Within Boltzmann equation in r2SCAN, with S's mass set to 2, wurtzite cadmium(II) sulfide (P6_3mc) (temperature: 300, mass of: S, mass: 2.0) is found to have a share of the lattice thermal conductivity that is tunnelling between modes at 300 K by the Boltzmann equation in r2SCAN, with one element's mass changed of 0.51 %, a share of the heat-carrying phonons' scattering that is by four-phonon collisions at 300 K by the Boltzmann equation in r2SCAN, with one element's mass changed of 26.1 %, a free path beyond which half of the heat is carried at 300 K by the Boltzmann equation in r2SCAN, with one element's mass changed of 301.5 nm, a lattice thermal conductivity along a at 300 K by the Boltzmann equation in r2SCAN, with one element's mass changed of 14.66 W/(m K), a lattice thermal conductivity along b at 300 K by the Boltzmann equation in r2SCAN, with one element's mass changed of 14.66 W/(m K) and a lattice thermal conductivity along c at 300 K by the Boltzmann equation in r2SCAN, with one element's mass changed of 18.28 W/(m K). Sc3AgO (I4/mcm) was studied in r2SCAN+rVV10, where its density equals 5.14 g/cm³, its energy above competing phases equals -82 meV/atom, its cohesive energy equals 5.24 eV/atom and its states at Fermi level equals 0.27 per eV per atom. V4AlSn (P3m1) was studied in r²SCAN, where its energy of formation equals -0.14 eV per atom. The (101) surface of orthorhombic La4Ga6O15 (Ima2) was studied in r²SCAN, where its surface energy equals 1.17 J/m². Within r²SCAN, monoclinic Sc2Zr2N3 (C2/m) is found to have an energy of formation of -1.77 eV per atom. LaYO2(O2) (Cm) was studied in Boltzmann equation in r2SCAN, where its share of the lattice thermal conductivity that is tunnelling between modes at 300 K by the Boltzmann equation in r2SCAN equals 2.13 %, its ratio of the lattice thermal conductivity in r2SCAN at 300 K in the best direction to that in the worst equals 1.36, its lattice thermal conductivity in r2SCAN at 300 K in the worst direction equals 6.88 W/(m K), its mean width of the phonons, as a share of their frequency, in r2SCAN at 300 K equals 1.9 % and its mean lattice thermal conductivity at 300 K by the Boltzmann equation in r2SCAN equals 8.47 W/(m K). Within r2SCAN+U, the (111) surface of Sr2FeSbO6 (P21/c) is found to have a surface energy of 1.41 J/m². The (111) surface of cubic Pr12Ni6Zn (Im-3) (spin-restricted) was studied in r²SCAN, where its work function equals 3.01 eV. Sc4Bi3Se (Cmmm) was studied in r2SCAN, with independent particles, where its film's extinction coefficient k at 248 nm equals 2.03 and its film's refractive index n at 248 nm equals 1.99. Within a fit to the RPA's screening (on r2SCAN's bands), rhombohedral In2(CN2)3 (R-3c) is found to have an inverse range of the screening of 1.29 Å⁻¹. trigonal La4Pt2I3 (P-3m1) was studied in HSE06+D3, where its net moment equals 0.00 μB per atom. monoclinic Ca2RuIrO6 (P2_1/c) (gap: HSE06, wavelength: 248, period: 100, width: 30, height: 150) was studied in Meep, on r2SCAN, where its wire-grid extinction ratio at 248 nm equals 17.6 dB and its wire-grid transmittance at 248 nm equals 51 %. monoclinic HfTi4N (C2/c) was studied in PBEsol, where its volume equals 15.4 Å³ per atom. Within r²SCAN, orthorhombic RbKP3 (Fmmm) is found to have a bulk modulus of 18 GPa. Within DD-RSH-CAM with spin-orbit coupling, trigonal Mg2Ga2Te2S3 (P-3m1) is found to have a computed excess of the least direct gap over the band gap by DD-RSH-CAM of 0.93 eV. zircon-type hafnium orthosilicate was studied in r2SCAN0, where its electronic permittivity equals 3.42, its lowest optical vibration at Γ equals 150 cm⁻¹ and its highest vibration at Γ, with the longitudinal shift equals 1145 cm⁻¹. Measurements on HfSiO4 (phase not stated) find an electronic permittivity of 3.8. Within r²SCAN, the (101) surface of orthorhombic HfTaC (Pnma) is found to have a work function of 3.95 eV. rhombohedral Y2TiNi3 (R-3m) was studied in r²SCAN, where its volume equals 16.6 Å³ per atom. trigonal LaTiNbO6 (P312) was studied in r²SCAN, where its bulk modulus equals 148 GPa. Within r²SCAN, rhombohedral Pr4Ni2InB6 (R-3m) is found to have a shear modulus of 67 GPa and a Young's modulus of 163 GPa. Within r2SCAN+U, monoclinic Fe2O2(TeO3) (P2_1/c) is found to have a lowest optical vibration at Γ of 83 cm⁻¹. Within isotropic Eliashberg theory in r2SCAN, tetragonal NiPdGe (P4/nmm) is found to have a superconducting temperature by isotropic Eliashberg theory in r2SCAN, with any correction for spin-orbit coupling of 0.0 K. hexagonal Sc3Ni2Zn3 (P-62m) was studied in linear response in r2SCAN, where its electron-phonon coupling λ in r2SCAN equals 0.59. orthorhombic MgCd2S3 (Cmc2_1) was studied in HSE06, where its computed band gap equals 2.98 eV.